Simulation summary

[DFT (r2SCAN)] monoclinic Sr3Ir4Zn2 (space group C2/m): Bader volume averaged over Sr sites = 19.8 Å3, Bader volume averaged over Ir sites = 27.2 Å3, Bader volume averaged over Zn sites = 17.3 Å3
[r²SCAN+rVV10] La2InBi5 (space group Cmmm): C44 = 16.4 GPa, C55 = 24.1 GPa, C66 = 24.1 GPa
[hybrid DFT (HSE06)] orthorhombic CsEr3Se5 (space group Pnma) (remark: 4f levels left out): calculated direct band gap = 2.24 eV
[DFT (r2SCAN)] hexagonal DyNiSn (space group P-62m): Bader volume averaged over Dy sites = 16.8 Å3, Bader volume averaged over Ni sites = 18.2 Å3, Bader volume averaged over Sn sites = 23.9 Å3
[r²SCAN+U+rVV10] CoAl2Cl8 (space group C2/c): C11 = 28.3 GPa, C12 = 9.9 GPa, C13 = 11.1 GPa, C22 = 15.7 GPa, C23 = 6.0 GPa, C33 = 28.9 GPa
[r²SCAN+rVV10] monoclinic Tl2TcI4Cl2 (space group C2/m): total magnetic moment per atom = 0.00 μ_B/atom
[r²SCAN+rVV10] C16H18O6 (space group P-1): C24 = -1.5 GPa, C25 = -0.4 GPa, C26 = -0.9 GPa, C34 = 1.6 GPa, C35 = -10.2 GPa, C36 = -3.3 GPa
[r²SCAN with spin–orbit coupling] monoclinic C8H16N6S2 (space group C2/c): SOC-induced valence-band spin splitting = 0.00 meV, linear-in-k valence-band spin-splitting parameter = 0.00 eV Å, conduction-band spin splitting Δc = 0.00 meV, conduction-band spin-splitting constant α = 0.00 eV Å
[DFT (r2SCAN)] cubic MnPdAuIn (space group F-43m): absolute local spin moment on Mn including SOC = 4.26 μB, total spin magnetization with SOC = 4.42 μB per formula unit
[r²SCAN+rVV10] SrNi (space group R-3m): partial DOS of Sr 4d states at EF per eV and Sr atom = 0.39, partial DOS of Ni 3d states at EF per eV and Ni atom = 0.27
[r²SCAN+rVV10] monoclinic La6Sb2AsSe3 (space group C2/m): shear modulus G = 37.7 GPa, Young modulus = 95.3 GPa, Poisson coefficient = 0.26, calculated density = 6.29 g/cm3, bulk modulus (K) = 67.4 GPa, universal anisotropy index A^U = 1.7
[r²SCAN+rVV10] monoclinic C8H8O14P2Sn4 (space group P21/c): shear modulus G = 14.8 GPa, Young modulus = 36.0 GPa, Poisson coefficient = 0.22, calculated density = 3.29 g/cm3, bulk modulus (K) = 20.7 GPa, universal anisotropy index A^U = 0.38